{"formula": "hexagonal Ta5Sc", "sg": "P-62m, #189", "xc": "OFR2", "formation energy [eV/atom]": 0.30}
{"formula": "hexagonal CuTi3N", "sg": "P6_3/mmc, #194", "case": "in the unit cell of Ti3AuN", "xc": "GGA-PBEsol", "remark": "doubtful", "resistivity ρ at 300 K [μΩ-cm]": 89.1}